First-principles data

Q: What does PBEsol give for Ti5Si3C in P63/mcm?
A: The compression modulus is 165 GPa.